First-principles data

[r2SCAN] UNiSb2 [P4/nmm, #129]: calculated E_g = 0.00 eV
[the study of a defect (r2SCAN, against HSE06's band edges, with one trapped carrier's self-interaction removed)] Ti2Sn3O10 [Cmm2, #35], In replacing Ti (In_Ti): defect formation enthalpy at mid-gap E_F under the growth conditions most favourable to the defect = 0.56 eV
[r2SCAN] Ag3ZnF6 [P21/c, #14]: shear elastic modulus = 15 GPa, Young's modulus E = 42 GPa
[r2SCAN+D4] 1T'-TaTe2 [C2/m, #12]: exfoliation energy normalised by in-plane area = 21.9 meV Å⁻², exfoliation energy per unit area without the van der Waals term = 8.8 meV Å⁻²